Simulation summary

Compound	Space group	Theory	Auxiliary-field quantum Monte Carlo correction to the cohesive energy [eV per atom]
rock-salt BaS	Fm-3m, no. 225	AFQMC on cohesion (against r²SCAN)	-0.02
Zn<sub>3</sub>PoO<sub>6</sub>	R3, no. 146	AFQMC on cohesion (against r²SCAN)	-0.07
Cd<sub>2</sub>HgO<sub>3</sub>	R-3m, no. 166	AFQMC on cohesion (against r²SCAN)	-0.02
Ag<sub>2</sub>BaO<sub>2</sub>	I4<sub>1</sub>/amd, no. 141	AFQMC on cohesion (against r²SCAN)	-0.08
AlYCaO<sub>4</sub>	I4mm, no. 107	AFQMC on cohesion (against r²SCAN)	-0.04
chalcopyrite ZnGeAs<sub>2</sub>	I-42d, no. 122	AFQMC on cohesion (against r²SCAN+rVV10)	-0.15
Ag<sub>4</sub>TeO<sub>5</sub>	I4/m, no. 87	AFQMC on cohesion (against r²SCAN)	-0.10
zinc-blende AlP	-	AFQMC on cohesion (against r²SCAN+rVV10)	-0.05
Be<sub>4</sub>P<sub>2</sub>S	I-4m2, no. 119	AFQMC on cohesion (against r²SCAN+rVV10)	-0.19
Be<sub>3</sub>ZnSe<sub>4</sub>	P-43m, no. 215	AFQMC on cohesion (against r²SCAN)	-0.02
Be<sub>4</sub>MgCaP<sub>4</sub>	I-4m2, no. 119	AFQMC on cohesion (against r²SCAN)	-0.09
TiZrPb<sub>2</sub>O<sub>6</sub>	I4mm, no. 107	AFQMC on cohesion (against r²SCAN)	0.09